Simulation summary

According to r2SCAN, Mn2VGa (space group Fm-3m) has a unscreened plasma energy of free electrons of 4.30 eV, a lowest plasmon of 7.19 eV, a sunlight absorbed by an opaque piece of 49 %, a daylight through a 10 nm film of 26 % and a mean interband ε2 from 800 to 2500 nm of 17.